formula & theory & d(C_ads–Ir_surf), shortest [angstrom] & d(O_ads–Ir_surf), shortest [angstrom] & d(Si_ads–Ir_surf), shortest [angstrom] & maximum C–C bond distance in the adsorbate [angstrom] & maximum C–O bond distance in the adsorbate [angstrom] & adsorbate O–Si bond length [angstrom] \\
\hline
Ir(100) with adsorbed SiHOC(CH3)(CHC(CH3)(O)) & rev-vdW-DF2 & 2.12 & 2.02 & 2.35 & 1.52 & 1.41 & 1.69 \\